DFT results

formula	symmetry	system	theory	remark	result
Ca2P2S6	P21/c	Cl on S's site, site 4e at 0.08 0.19 0.93	r2SCAN with HSE06 band edges	further charges may be stable	number of unpaired spins in charge state +1 0.00; number of unpaired spins in charge state 0 1; number of unpaired spins in charge state -1 0.00
CdAsP	I2<sub>1</sub>2<sub>1</sub>2<sub>1</sub>	N<sub>P</sub> center, in the growth that favours it most	r2SCAN with HSE06 band edges	-	E<sub>form</sub> (E<sub>F</sub> at midgap) 2.33 eV